When LaMg34B70 in P6/m is calculated with r²SCAN, the volume per atom is 9.7 Å³/atom.
We ran r²SCAN on tetragonal CaMn2Ga2C in P4/mmm and found that its volume per atom is 15.3 Å³/atom.
When rhombohedral LuZnAsO in R-3m is calculated with HSE, the volume per atom is 16.9 Å³/atom.
We ran r²SCAN+rVV10 on triclinic Rb2HgBe15NiHf16Te16 in P1 and found that its volume per atom is 23.4 Å³/atom.
When tetragonal TiTa3Al8 in P4/mmm is calculated with r²SCAN, the volume per atom is 15.9 Å³/atom.
When trigonal MnAs2O6 in P-31m is calculated with r²SCAN, the volume per atom is 10.4 Å³/atom.
When hexagonal PrNi4B in P6/mmm is calculated with r²SCAN, the volume per atom is 12.8 Å³/atom.
We ran HSE on trigonal La4Mg3W3O18 in P-3 and found that its volume per atom is 12.9 Å³/atom.